{"formula": "α-cristobalite SiO2(101) with 4.9 single silanols per nm²", "case": "band of the O-H stretch of hydrogen-bonded OH bonded to Si (the higher in wavenumber of 2 such; one mode per cell) at the reacting site after the step Hf-O-H* + AlMe3 → Hf-O-AlMe2* + CH4 (earlier: HfCl4 binds at O-H and loses Cl as HCl, then H2O replaces the grafted group's Cl with OH, releasing HCl (three times)), 1.6 nm² cell", "xc": "r2SCAN+rVV10", "remark": "such values missed their lab check in r2SCAN+rVV10; the product may have lower forms; rough for a hydrogen-bonded group", "anharmonicity-corrected wavenumber (Morse model) [cm-1]": 3304}